First-principles data

r2SCAN+rVV10 predicts that a neutral Bi atom on Ge's site in chlorine-covered germanium (001) 2×1 surface (surface supercell of 1.28 nm²) (remark: includes a rearrangement of the surface; the dopant has lost some of that site's bonds) has a ⟨d(Bi–host)⟩ for the bonds of Bi in the top atomic layer of 2.77 Å.